1. CrCo<sub>5</sub>P in P4/mmm, No. 123: r²SCAN imaginary part of the interband dielectric function at 0.5 eV 68, imaginary part of the interband dielectric function at 0.75 eV 65, imaginary part of the interband dielectric function at 1 eV 49, imaginary part of the interband dielectric function at 1.25 eV 46, imaginary part of the interband dielectric function at 1.5 eV 39, imaginary part of the interband dielectric function at 2 eV 36
2. CuAl2S4 in I-42m: r²SCAN imaginary part of the interband dielectric function at 0.5 eV 9.1, imaginary part of the interband dielectric function at 0.75 eV 4.9, imaginary part of the interband dielectric function at 1 eV 0.91, imaginary part of the interband dielectric function at 1.25 eV 2.7, imaginary part of the interband dielectric function at 1.5 eV 3.4, imaginary part of the interband dielectric function at 2 eV 1.1
3. Ba<sub>2</sub>Au<sub>3</sub>InAl<sub>4</sub> in P-4m2, No. 115: r²SCAN imaginary part of the interband dielectric function at 3 eV 10, imaginary part of the interband dielectric function at 5 eV 5.6
4. Ca<sub>2</sub>N<sub>2</sub>Br in C2/c, No. 15: r²SCAN imaginary part of the interband dielectric function at 3 eV 1.2, imaginary part of the interband dielectric function at 5 eV 2.7
5. La2PtAg in P4/mmm: r²SCAN imaginary part of the interband dielectric function at 0.5 eV 36, imaginary part of the interband dielectric function at 0.75 eV 21, imaginary part of the interband dielectric function at 1 eV 13, imaginary part of the interband dielectric function at 1.25 eV 11, imaginary part of the interband dielectric function at 1.5 eV 9.6, imaginary part of the interband dielectric function at 2 eV 15
6. CoCu<sub>2</sub>Al<sub>3</sub> in P4/mmm, No. 123: r²SCAN imaginary part of the interband dielectric function at 0.5 eV 28, imaginary part of the interband dielectric function at 0.75 eV 16, imaginary part of the interband dielectric function at 1 eV 14, imaginary part of the interband dielectric function at 1.25 eV 17, imaginary part of the interband dielectric function at 1.5 eV 25, imaginary part of the interband dielectric function at 2 eV 25
7. Nb<sub>2</sub>WB<sub>2</sub> in P4/mbm, No. 127: r²SCAN imaginary part of the interband dielectric function at 3 eV 20, imaginary part of the interband dielectric function at 5 eV 14
8. YPd<sub>4</sub>Pt in C2/m, No. 12: r²SCAN imaginary part of the interband dielectric function at 0.5 eV 61, imaginary part of the interband dielectric function at 0.75 eV 49, imaginary part of the interband dielectric function at 1 eV 36, imaginary part of the interband dielectric function at 1.25 eV 30, imaginary part of the interband dielectric function at 1.5 eV 29, imaginary part of the interband dielectric function at 2 eV 23
9. Zr<sub>3</sub>RhPt<sub>2</sub>Zn<sub>3</sub> in P-62m, No. 189: r²SCAN imaginary part of the interband dielectric function at 0.5 eV 112, imaginary part of the interband dielectric function at 0.75 eV 48, imaginary part of the interband dielectric function at 1 eV 36, imaginary part of the interband dielectric function at 1.25 eV 19, imaginary part of the interband dielectric function at 1.5 eV 16, imaginary part of the interband dielectric function at 2 eV 22
10. Sr<sub>2</sub>Pt<sub>3</sub>AuAl<sub>4</sub> in P-4m2, No. 115: r²SCAN imaginary part of the interband dielectric function at 3 eV 4.6, imaginary part of the interband dielectric function at 5 eV 4.6
11. Sc2HfZr6 in C2/m: r²SCAN imaginary part of the interband dielectric function at 3 eV 14, imaginary part of the interband dielectric function at 5 eV 7.0
12. CaAg<sub>5</sub>Zn<sub>7</sub> in Imm2, No. 44: r²SCAN imaginary part of the interband dielectric function at 0.5 eV 197, imaginary part of the interband dielectric function at 0.75 eV 86, imaginary part of the interband dielectric function at 1 eV 44, imaginary part of the interband dielectric function at 1.25 eV 26, imaginary part of the interband dielectric function at 1.5 eV 16, imaginary part of the interband dielectric function at 2 eV 7.6
13. NiRh<sub>4</sub>ZnIn<sub>2</sub> in P4/mmm, No. 123: r²SCAN imaginary part of the interband dielectric function at 0.5 eV 29, imaginary part of the interband dielectric function at 0.75 eV 38, imaginary part of the interband dielectric function at 1 eV 37, imaginary part of the interband dielectric function at 1.25 eV 35, imaginary part of the interband dielectric function at 1.5 eV 29, imaginary part of the interband dielectric function at 2 eV 23
14. Nb4W3Rh in Pmmm: r²SCAN imaginary part of the interband dielectric function at 3 eV 18, imaginary part of the interband dielectric function at 5 eV 20
15. Y<sub>2</sub>Cu<sub>3</sub>Zn<sub>2</sub> in C2/m, No. 12: r²SCAN imaginary part of the interband dielectric function at 3 eV 9.2, imaginary part of the interband dielectric function at 5 eV 5.5
16. CuBSe2 in C2/m: r²SCAN imaginary part of the interband dielectric function at 3 eV 2.3, imaginary part of the interband dielectric function at 5 eV 6.2
17. YNi3P2 in C2/m: r²SCAN imaginary part of the interband dielectric function at 0.5 eV 54, imaginary part of the interband dielectric function at 0.75 eV 44, imaginary part of the interband dielectric function at 1 eV 34, imaginary part of the interband dielectric function at 1.25 eV 25, imaginary part of the interband dielectric function at 1.5 eV 21, imaginary part of the interband dielectric function at 2 eV 15
18. Ru<sub>3</sub>PdAl<sub>4</sub> in Pmmm, No. 47: r²SCAN imaginary part of the interband dielectric function at 3 eV 13, imaginary part of the interband dielectric function at 5 eV 5.8
19. ErOs<sub>2</sub>Si<sub>2</sub> in I4/mmm, No. 139: r²SCAN imaginary part of the interband dielectric function at 0.5 eV 46, imaginary part of the interband dielectric function at 0.75 eV 34, imaginary part of the interband dielectric function at 1 eV 24, imaginary part of the interband dielectric function at 1.25 eV 19, imaginary part of the interband dielectric function at 1.5 eV 13, imaginary part of the interband dielectric function at 2 eV 6.9
20. MnNiRuZn in P4mm: r²SCAN imaginary part of the interband dielectric function at 0.5 eV 54, imaginary part of the interband dielectric function at 0.75 eV 41, imaginary part of the interband dielectric function at 1 eV 35, imaginary part of the interband dielectric function at 1.25 eV 28, imaginary part of the interband dielectric function at 1.5 eV 33, imaginary part of the interband dielectric function at 2 eV 30
21. LaPd<sub>2</sub>Si<sub>2</sub> in I4/mmm, No. 139: r²SCAN imaginary part of the interband dielectric function at 0.5 eV 44, imaginary part of the interband dielectric function at 0.75 eV 38, imaginary part of the interband dielectric function at 1 eV 25, imaginary part of the interband dielectric function at 1.25 eV 16, imaginary part of the interband dielectric function at 1.5 eV 12, imaginary part of the interband dielectric function at 2 eV 7.9
22. Y<sub>4</sub>MgAg<sub>3</sub> in Pmmm, No. 47: r²SCAN imaginary part of the interband dielectric function at 3 eV 7.3, imaginary part of the interband dielectric function at 5 eV 4.8
23. CaCu<sub>3</sub>Ge in Cmcm, No. 63: r²SCAN imaginary part of the interband dielectric function at 0.5 eV 86, imaginary part of the interband dielectric function at 0.75 eV 57, imaginary part of the interband dielectric function at 1 eV 49, imaginary part of the interband dielectric function at 1.25 eV 31, imaginary part of the interband dielectric function at 1.5 eV 19, imaginary part of the interband dielectric function at 2 eV 14
24. CaAu<sub>4</sub>Sn<sub>5</sub> in Immm, No. 71: r²SCAN imaginary part of the interband dielectric function at 3 eV 12, imaginary part of the interband dielectric function at 5 eV 4.6
25. TaNi<sub>3</sub>Zn<sub>2</sub> in P4/mmm, No. 123: r²SCAN imaginary part of the interband dielectric function at 3 eV 11, imaginary part of the interband dielectric function at 5 eV 9.9
26. YAl in Pbcm, No. 57: r²SCAN imaginary part of the interband dielectric function at 0.5 eV 62, imaginary part of the interband dielectric function at 0.75 eV 43, imaginary part of the interband dielectric function at 1 eV 42, imaginary part of the interband dielectric function at 1.25 eV 32, imaginary part of the interband dielectric function at 1.5 eV 30, imaginary part of the interband dielectric function at 2 eV 18
27. La<sub>4</sub>Si<sub>3</sub> in I-43d, No. 220: r²SCAN imaginary part of the interband dielectric function at 0.5 eV 23, imaginary part of the interband dielectric function at 0.75 eV 39, imaginary part of the interband dielectric function at 1 eV 29, imaginary part of the interband dielectric function at 1.25 eV 23, imaginary part of the interband dielectric function at 1.5 eV 19, imaginary part of the interband dielectric function at 2 eV 15
28. NbNi<sub>4</sub>B<sub>2</sub> in Cmmm, No. 65: r²SCAN imaginary part of the interband dielectric function at 3 eV 14, imaginary part of the interband dielectric function at 5 eV 7.4
29. Ca<sub>2</sub>Ni<sub>2</sub>Rh in Immm, No. 71: r²SCAN imaginary part of the interband dielectric function at 0.5 eV 54, imaginary part of the interband dielectric function at 0.75 eV 45, imaginary part of the interband dielectric function at 1 eV 20, imaginary part of the interband dielectric function at 1.25 eV 18, imaginary part of the interband dielectric function at 1.5 eV 16, imaginary part of the interband dielectric function at 2 eV 20
30. Sc<sub>2</sub>Mg<sub>2</sub>Ti in I4/mmm, No. 139: r²SCAN imaginary part of the interband dielectric function at 0.5 eV 73, imaginary part of the interband dielectric function at 0.75 eV 47, imaginary part of the interband dielectric function at 1 eV 36, imaginary part of the interband dielectric function at 1.25 eV 38, imaginary part of the interband dielectric function at 1.5 eV 36, imaginary part of the interband dielectric function at 2 eV 22
31. La<sub>2</sub>CuAl<sub>3</sub> in P6<sub>3</sub>/mmc, No. 194: r²SCAN imaginary part of the interband dielectric function at 0.5 eV 69, imaginary part of the interband dielectric function at 0.75 eV 62, imaginary part of the interband dielectric function at 1 eV 43, imaginary part of the interband dielectric function at 1.25 eV 31, imaginary part of the interband dielectric function at 1.5 eV 29, imaginary part of the interband dielectric function at 2 eV 29
32. ScTi<sub>3</sub>Sb<sub>2</sub> in I4mm, No. 107: r²SCAN imaginary part of the interband dielectric function at 3 eV 12, imaginary part of the interband dielectric function at 5 eV 8.2